fivefold-coordinated site on the α-AlF3 (01-12) surface, reaction Al(CO)* + 3 F* → Al vacancy + AlF3(CO)(g) at a top Al atom (originally bonded to 5 F), 1.92 nm² surface cell | r2SCAN+rVV10 (remark: not checked against measurements) | energy cost of releasing the etch product from the surface into the gas phase: 5.96 eV
chlorinated monoclinic HfO2(-111), with 9.2 Cl per nm², reaction Hf(N2H4)2* + 4 Cl* → Hf vacancy + HfCl4(N2H4)2(g) at a top Hf atom (originally bonded to 4 O and 3 Cl), 1.31 nm² cell | ωB97M-V//r2SCAN+rVV10 (remark: not checked against measurements; includes the strain of a crowded layer; may include a rearrangement of the surface) | energy cost of releasing the etch product from the surface into the gas phase: 2.41 eV
fluorinated α-phase Al2O3(0001) with 15.3 F per square nanometre, reaction Al(OH)2* + F* → Al vacancy + AlF(OH)2(g) at a top Al atom (originally bonded to 3 O and 3 F), 1.37 nm² surface cell | rev-vdW-DF2//r2SCAN+rVV10 (remark: not checked against measurements) | energy cost of releasing the etch product from the surface into the gas phase: 4.36 eV